Crystal; Symmetry; Method; Remark; Result
Cr3Co7Ga6; P-4m2; r2SCAN; -; "largest atomic moment 2.67 μB; magnetisation 0.28 T; size of the spin polarisation at Fermi level 51 %"
Mn3TiN3; P4/mmm; r2SCAN; -; "largest atomic moment 3.37 μB; magnetisation 0.46 T; size of the spin polarisation at Fermi level 14 %; lead of parallel spins over the best other order -144 meV per magnetic atom"
RbCuCoO2; Pbcn; r2SCAN+U; -; "largest atomic moment 2.46 μB; magnetisation 0.00 T; lead of parallel spins over the best other order -26 meV per magnetic atom"
Ca3NbO5; Cmc21; r2SCAN; -; "largest atomic moment 0.40 μB; magnetisation 0.10 T"
Ni3ZrO5; P-1; r2SCAN+U; -; "largest atomic moment 1.68 μB; magnetisation 0.00 T; lead of parallel spins over the best other order -90 meV per magnetic atom"
Lu2MoO5; Pnma; r2SCAN; -; "largest atomic moment 0.83 μB; magnetisation 0.00 T; lead of parallel spins over the best other order -35 meV per magnetic atom"
MnNi2Bi; Fm-3m; r2SCAN+rVV10; -; "largest atomic moment 3.96 μB; magnetisation 0.89 T; size of the spin polarisation at Fermi level 24 %; lead of parallel spins over the best other order 21 meV per magnetic atom"
CoSnWO6; P-31c; r2SCAN+U+rVV10; -; "largest atomic moment 2.66 μB; magnetisation 0.00 T; lead of parallel spins over the best other order -3 meV per magnetic atom"
LaCmAu2; P21/m; r2SCAN; -; "largest atomic moment 6.93 μB; lead of parallel spins over the best other order -37 meV per magnetic atom"
CrTcO4; I41md; r2SCAN; -; "largest atomic moment 2.20 μB; magnetisation 0.00 T; lead of parallel spins over the best other order -39 meV per magnetic atom"
Mn3F8; P21/c; r2SCAN+U; -; "largest atomic moment 4.16 μB; magnetisation 1.03 T; lead of parallel spins over the best other order 6 meV per magnetic atom"
Sc4Mn2CH; Fd-3m; r2SCAN; -; "largest atomic moment 3.04 μB; magnetisation 0.59 T; size of the spin polarisation at Fermi level 72 %; lead of parallel spins over the best other order 48 meV per magnetic atom"
UTi2O6; C2/m; r2SCAN+U; the magnetic order is undecided; "largest atomic moment 1.68 μB; magnetisation 0.21 T; lead of parallel spins over the best other order 0.0 meV per magnetic atom"
Th3IrO4H4; P4/mmm; r2SCAN+rVV10; the magnetic order is undecided; "largest atomic moment 0.15 μB; magnetisation 0.03 T; size of the spin polarisation at Fermi level 39 %"
Ti15MnC13; R3m; PBEsol; -; "largest atomic moment 1.79 μB; magnetisation 0.00 T; size of the spin polarisation at Fermi level 0.00 %; lead of parallel spins over the best other order -16 meV per magnetic atom"
Hf3Ti4Fe16In; P-43m; r2SCAN; -; "largest atomic moment 2.55 μB; magnetisation 1.01 T; size of the spin polarisation at Fermi level 2 %"
Co2GeB; P-6m2; r2SCAN; -; "largest atomic moment 1.00 μB; magnetisation 0.00 T; size of the spin polarisation at Fermi level 0.00 %; lead of parallel spins over the best other order -78.8 meV per magnetic atom"
Mn3Be; I4/mmm; r2SCAN; -; "largest atomic moment 3.31 μB; magnetisation 0.67 T; size of the spin polarisation at Fermi level 61 %; lead of parallel spins over the best other order -240 meV per magnetic atom"
MnFe3O2(PO4)2; C2; r2SCAN+U; -; "largest atomic moment 4.16 μB; magnetisation 0.00 T; lead of parallel spins over the best other order -57 meV per magnetic atom"
Sr3VO5; Pnma; r2SCAN+U; -; "largest atomic moment 0.71 μB; magnetisation 0.00 T; lead of parallel spins over the best other order -2 meV per magnetic atom"
Mg3IrO6; Ia-3; r2SCAN; -; "largest atomic moment 1.14 μB; magnetisation 0.00 T; lead of parallel spins over the best other order -73.1 meV per magnetic atom"
(H3O)Ru3O6(SO4)2; R3m; r2SCAN+rVV10; the magnetic order is undecided; "largest atomic moment 0.99 μB; magnetisation 0.06 T; size of the spin polarisation at Fermi level 4 %; lead of parallel spins over the best other order -65 meV per magnetic atom"
CuMnVSe4; I222; r2SCAN+rVV10; -; "largest atomic moment 4.12 μB; magnetisation 0.00 T; lead of parallel spins over the best other order -8 meV per magnetic atom"
Sc2Ge; Cmcm; r2SCAN; the magnetic order is undecided; "largest atomic moment 0.16 μB; magnetisation 0.00 T; size of the spin polarisation at Fermi level 0.00 %; lead of parallel spins over the best other order -1 meV per magnetic atom"